Computed values

ScIn₂YN₄ in P3m1 / PET-MAD-S 1.6 (machine-learned potential) / lowest zone-center optical phonon frequency (negative if imaginary) 78.79 cm^-1
TaWGe2 in P4/mmm / MACE-MPA-0 (machine-learned potential) / lowest zone-center optical phonon frequency (negative if imaginary) -134.9 cm^-1
h-scandium mononitride in P6₃/mmc, uniaxial strain ε = -3% along [0001] / revPBE+D3(BJ)-ATM / lowest zone-center optical phonon frequency (negative if imaginary) 285.3 cm^-1
seifertite (silicon dioxide) in Pbcn / PBEsol / lowest zone-center optical phonon frequency (negative if imaginary) 344.2 cm^-1 / direction-averaged optical dielectric constant 3.533 / long-wavelength index of refraction (isotropic average) 1.879; vs lab value: SiO2 (quartz, P3121): refractive index = 1.553 (at 589.3 nm, 293 K); SiO2 (α-quartz, P3121): electronic permittivity = 2.4
wurtzite CuI in P63mc / PBEsol / lowest zone-center optical phonon frequency (negative if imaginary) 38.44 cm^-1
Mo4S7Se in Cm / MACE-MPA-0+D3(BJ) (machine-learned potential) / lowest zone-center optical phonon frequency (negative if imaginary) 25.10 cm^-1
3R-tungsten(IV) selenide in R3m / rVV10 / lowest zone-center optical phonon frequency (negative if imaginary) 164.0 cm^-1
Nb₂CAl MAX phase in P6₃/mmc / PBEsol / lowest zone-center optical phonon frequency (negative if imaginary) 84.56 cm^-1
wurtzite gallium(III) nitride in P6₃mc, (0001) in-plane biaxial strain of -1% / PET-MAD-S 1.6 (machine-learned potential) / lowest zone-center optical phonon frequency (negative if imaginary) 140.4 cm^-1
SrSnBi₂ in I4/mmm / PBE / lowest zone-center optical phonon frequency (negative if imaginary) -28.12 cm^-1
Na₂NiO₂ in I4/mmm / MACE-MPA-0 (machine-learned potential) (remark: not the ground state) / lowest zone-center optical phonon frequency (negative if imaginary) 131.6 cm^-1
GaAlNP in P3m1 / LDA / lowest zone-center optical phonon frequency (negative if imaginary) 75.69 cm^-1
ScInAl2O6 in R3 / PBEsol / lowest zone-center optical phonon frequency (negative if imaginary) 160.7 cm^-1 / direction-averaged optical dielectric constant 4.123 / long-wavelength index of refraction (isotropic average) 2.030 / birefringence (ne − no) -0.071
elemental selenium (Se) in P3₁21 / PBEsol / lowest zone-center optical phonon frequency (negative if imaginary) 127.3 cm^-1
fluorite-type cobalt disilicide in Fm-3m, (001) in-plane biaxial strain of -1.5% / PBEsol / lowest zone-center optical phonon frequency (negative if imaginary) 326.6 cm^-1
ordered Si₀.₅Sn₀.₅ in P6₃mc, uniaxial strain ε = +2% along [1-100] / PBE / lowest zone-center optical phonon frequency (negative if imaginary) 48.30 cm^-1
TaMo in Cmmm, (100) in-plane biaxial strain of +2.25% / PBE / lowest zone-center optical phonon frequency (negative if imaginary) 160.4 cm^-1
cubic perovskite lead titanium oxide, constrained to the BaTiO₃ lattice / PET-OMat-S (machine-learned potential) / lowest zone-center optical phonon frequency (negative if imaginary) -253.4 cm^-1
Li3Hg in Fm-3m / PET-OMat-S (machine-learned potential) / lowest zone-center optical phonon frequency (negative if imaginary) 155.9 cm^-1
PbZnSe2, sheet, +3% biaxial strain in its plane / LDA / lowest zone-center optical phonon frequency (negative if imaginary) 23.56 cm^-1
MgSnBi₂ in R3m / PET-MAD-S 1.6 (machine-learned potential) / lowest zone-center optical phonon frequency (negative if imaginary) 21.01 cm^-1
Sc₂YGaN₄ in Pmmm / r2SCAN / lowest zone-center optical phonon frequency (negative if imaginary) -130.7 cm^-1
Cu₃Zn₅O₈ in Amm2 / MACE-MPA-0 (machine-learned potential) / lowest zone-center optical phonon frequency (negative if imaginary) 59.46 cm^-1
tungsten trisulphide (WS₃) in Pm-3m, (001) in-plane biaxial strain of +4.5% / r2SCAN (remark: doubtful) / lowest zone-center optical phonon frequency (negative if imaginary) -183.2 cm^-1
hcp metallic rhodium, under 4.5 GPa pressure / MEAM (force field) / lowest zone-center optical phonon frequency (negative if imaginary) 174.5 cm^-1
CuInSSe in Pmm2, -2.25% uniaxial strain along [100] / r2SCAN / lowest zone-center optical phonon frequency (negative if imaginary) 55.56 cm^-1
R-phase BFO, under 7.5 GPa pressure / SevenNet-l3i5 (machine-learned potential) / lowest zone-center optical phonon frequency (negative if imaginary) 103.5 cm^-1
strontium dihydride (SrH₂) in Fm-3m / PBE / lowest zone-center optical phonon frequency (negative if imaginary) 595.4 cm^-1 / direction-averaged optical dielectric constant 3.599 / long-wavelength index of refraction (isotropic average) 1.897 / birefringence (ne − no) 0.000
Cd₂SnCuO₄ in Pmm2 / MACE-MPA-0 (machine-learned potential) / lowest zone-center optical phonon frequency (negative if imaginary) 42.88 cm^-1
HfCr₃N₄ in Cmmm / MACE-MPA-0 (machine-learned potential) / lowest zone-center optical phonon frequency (negative if imaginary) 79.13 cm^-1
In2O3 in P-4m2, on the lattice of Gd2O3 / SevenNet-l3i5 (machine-learned potential) / lowest zone-center optical phonon frequency (negative if imaginary) -164.5 cm^-1
ZrTiSe₂Te₂, 2D form, biaxial in-plane strain ε = +1.5% / PET-MAD-S 1.6 (machine-learned potential) / lowest zone-center optical phonon frequency (negative if imaginary) 60.94 cm^-1